Computed values

Within hybrid DFT (HSE06), monoclinic PdPtRb4Se4 [No. 12] (remark: doubtful: it includes the strain energy of another functional's geometry) is found to have an energy relative to the composition-weighted average of Rb2PdSe2 and Rb2PtSe2 in their Immm forms of 1.818 meV/atom.
Within HISS+SOC, YVO4 [I41/amd] (+3% shear strain between [001] and [100]) is found to have a calculated E_g (direct) of 5.385 eV, a strain-induced change in total energy of 1.963 meV/atom and a τ of 1.600 GPa. As measured, unstrained YVO4 (I41/amd) has a band gap of 3.8 eV.
Within DFT (r2SCAN), monoclinic MgSe7Y4 [No. 8] (+2% uniaxial strain along [010]) is found to have a long-wavelength refractive index n_∞ averaged over polarisation directions of 2.676.
Sn2Si3C4Ge [R3m] (at 6 GPa) was studied in hybrid DFT (HSE06), where its volume equals 14 Å³ per atom.
tetragonal AlCInTi2 [No. 123] was studied in DFT (LDA), where its calculated VBM–CBM gap equals 0.0 eV.
V7Cr [P-4m2] was studied in DFT-PBEsol, where its bulk elastic modulus equals 203 GPa.
Within rev-vdW-DF2, trigonal PtS2Se2Sn [No. 164] (+2% biaxial strain in the (0001) plane) (remark: doubtful: it relaxed to a cell whose proportions differ from the given one's by over 8%) is found to have a volume of 22 Å³ per atom.
trigonal Hg3Mg2Se8Zn3 [No. 156] (on the lattice of Mg2Hg3Zn3S8) was studied in hybrid DFT (HSE06), where its calculated VBM–CBM gap equals 1.1 eV.
chalcopyrite CuGaTe2 [I-42d] (+1.5% uniaxial strain along [110]) was studied in MACE-MPA-0+D3(BJ) (machine-learned potential), where its volume equals 27 Å³ per atom.
Within hybrid DFT (HSE06), Sr2MnO3 [Immm] (on the lattice of Sr2CuO3) (remark: without LO-TO splitting) is found to have an ω_max(Γ) of 512 cm^-1.
Within TASK, RbCrF6 [R-3] is found to have a magnetic moment per atom of 0.1 μ_B/atom.
CsMgP [P4/nmm] was studied in DFT (r2SCAN) (remark: without LO-TO splitting), where its ω_max(Γ) equals 337 cm^-1.